Simulation summary

When magnesium and tantalum co-doped ZrO2, monoclinic P21/c polymorph, 3.12% and 6.25% of cation sites respectively (stress-free, one quasi-random Zr29Ta2MgO64 cell) is calculated with r2SCAN+rVV10, the mean Born charge of tantalum is 6.30 e, the mean Born charge of zirconium is 5.30 e, the mean Born charge of magnesium is 2.41 e and the mean Born charge of oxygen is -2.64 e.

When P42/nmc-phase Hf0.5Zr0.5O2 whose cation sites are 6.25% Ta and whose anion sites are 3.12% N (stress-free, one quasi-random Hf15Zr15Ta2O62N2 cell) is calculated with r2SCAN+rVV10 (remark: the cell is held, and may deform if free), the mean Born charge of tantalum is 5.91 e, the mean Born charge of hafnium is 5.34 e, the mean Born charge of zirconium is 5.40 e, the mean Born charge of oxygen is -2.69 e and the mean Born charge of nitrogen is -3.16 e.